YFe2Si2 (I4/mmm), partner: MgO(001), face: (0 0 1) by a learned potential, on a structure that it relaxed and DFT didn't => work of adhesion to MgO(001) by a learned potential, on a structure that it relaxed and DFT didn't 0.58 J/m², wetting ratio with MgO(001) by a learned potential, on a structure that it relaxed and DFT didn't 0.14
tetragonal BaPbF₄ (P4/mmm, #123) by r2SCAN => density 6.29 g/cm³, energy above competing phases 7 meV/atom, cohesive energy 4.76 eV/atom
orthorhombic Y₂TiSnO₇ (Imma, #74) by r2SCAN => net magnetic moment 0.00 μB/atom
Fm-3m TbAs(100) on P63/mmc CaIn2P2(0001) by r2SCAN+rVV10 => shortest distance across 2.68 Å, interface dipole -0.483 eV
antiperovskite Ti₃InN(110) on a monoclinic TaAs₂(201̄) substrate by r2SCAN+rVV10 => work of separation 3.77 J/m², shortest distance across 2.41 Å, contact potential -1.60 eV
SiO₂(101) (P4₃2₁2) on a cubic Si(110) substrate, fit 3 by r2SCAN+rVV10 => work of separation 2.05 J/m², shortest distance across 1.62 Å, interface dipole 0.157 eV
cuprite Cu₂O(111) on a spinel Mg₂GeO₄(111) substrate by r2SCAN+rVV10 => work of separation 2.13 J/m², shortest distance across 1.80 Å, interface dipole -1.15 eV
Ta₀.₉Si₀.₁O₂.₄₅ on 4H-SiC by r2SCAN (remark: a learned potential made the glass) => insulator density 6.32 g/cm³, insulator's optical permittivity 3.67
tetragonal MoSi₂(110) on a bcc W(111) substrate by r2SCAN+rVV10 => work of separation 4.74 J/m², shortest distance across 2.39 Å, contact potential -0.0982 eV
Au(001) on HfO₂(100) (polar orthorhombic hafnia structure) by r2SCAN+rVV10 (remark: this method failed a lab check: a work of adhesion's change between two substrates) => work of separation 0.700 J/m², work of adhesion (at most twice the metal's surface energy) 0.699 J/m², contact angle 120 degrees
orthorhombic ordered ZnSn₀.₅Si₀.₅N₂ (Pmn2₁, #31) by r2SCAN => calculated band gap 1.60 eV
monoclinic In₆S₇(100) on a cubic GaAs(110) substrate by r2SCAN+rVV10 => work of separation 0.833 J/m², shortest distance across 2.31 Å, interface dipole 0.391 eV
Fm-3m Ag(100) on I41/amd CaCrO4(101), fit 2 by r2SCAN+rVV10 (remark: this method failed a lab check: work of separation) => work of separation 0.621 J/m²
α-BaCu₂S₂(001) deposited on trigonal SrMg₂Sb₂(0001) by r2SCAN+rVV10 with HSE06 band edges => valence offset (film less substrate) -0.381 eV, conduction offset (film less substrate) 0.356 eV
GaSe(0001) (P6₃/mmc) deposited on cubic Si(111) by r2SCAN+rVV10 with HSE06 band edges => valence offset (film less substrate) -0.270 eV, conduction offset (film less substrate) 0.408 eV; vs experiment: the interface of Si with GaSe: valence band offset = 0.74 eV (in size, amorphous Si on cleaved GaSe, photoemission), conduction band offset = 0.2 eV (in size, amorphous Si on cleaved GaSe, photoemission)
Nb on amorphous Al2O3 by r2SCAN with HSE06 band edges (remark: a learned potential made the glass; doubtful) => hole barrier 4.45 eV
Ga₀.₈₇₅Al₀.₁₂₅N/Ga₀.₉₃₇₅In₀.₀₆₂₅N heterojunction on GaN(0001) by HSE06 + spin-orbit coupling => electron barrier from the first layer into the second -0.316 eV, calculated first layer's gap 3.47 eV, calculated second layer's gap 2.96 eV
orthorhombic CrB(010) on a cubic Fe(100) substrate by r2SCAN+rVV10 => work of separation 6.67 J/m², shortest distance across 2.21 Å, contact potential 0.507 eV
P63/mmc Ti2InN(0001) on P-6m2 InSe(0001) by r2SCAN+rVV10 => shortest distance across 2.45 Å, interface dipole -0.306 eV
hexagonal NbN(101̄0) on a rhombohedral LiNbO₃(112̄0) substrate by r2SCAN+rVV10 (remark: this method failed a lab check: work of separation) => work of separation 1.72 J/m²
monoclinic Nb₂Se(100) on an orthorhombic Ag₂GeO₃(001) substrate by r2SCAN+rVV10 (remark: this method failed a lab check: work of separation) => work of separation 2.13 J/m²
GaS on BiOI by r2SCAN+rVV10 with HSE06 band edges (remark: this method failed a lab check: barrier for holes) => hole barrier from the lower sheet into the upper 0.0309 eV
monoclinic Rb₂Se₂O₇ (C2/c, #15) by r2SCAN => shear modulus 10 GPa, Young's modulus 27 GPa
cubic BeSe(111)A on a monoclinic V₂O₅(001) substrate by r2SCAN+rVV10 => shortest distance across 1.54 Å